Ba2CdP2(110) surface (space group Cmc2_1, no. 36), film thickness 12.9 Å
functional: r2SCAN
calculated min. direct gap: 1.040 eV

BO3Sb (space group P-1, no. 2), ultrathin sheet, number of layers: 4
functional: HSE06+D3(BJ)
calculated min. direct gap: 4.816 eV